At the ωB97M-V//r2SCAN+rVV10 level, the reaction Hf* + F* + HI(g) → HfI* + HF(g) at a top Hf atom (originally bonded to 5 F and 1 O) on amorphous HfO2 with 6.7×10¹⁴ F atoms/cm² (1.19 nm² supercell) (remark: not checked against measurements; one patch of a glass that a learned potential made; the surface is metastable, as it has a lower form) shows a ligand uptake energy (negative = exothermic) of 0.22 eV.
According to ωB97M-V//r2SCAN+rVV10, the reaction Al* + F* + Hacnac(g) → Al(acnac)* + HF(g) (acnac = 4-iminopent-2-en-2-olate) at a top Al atom (originally bonded to 3 O and 3 F) on fluorinated α-Al2O3 (0001) surface with an F coverage of 15.3 nm⁻² (1.37 nm² supercell) (remark: not checked against measurements) has a ligand uptake energy (negative = exothermic) of 1.45 eV.
At the HSE06-D3(BJ)//r2SCAN+rVV10 level, the reaction Al(NMe2)* + F* + HNMe2(g) → Al(NMe2)2* + HF(g) at a top Al atom (originally bonded to 5 F) on AlF3 in amorphous form (1.39 nm² supercell) (remark: not checked against measurements; one site of one small amorphous model) shows a ligand uptake energy (negative = exothermic) of 0.60 eV.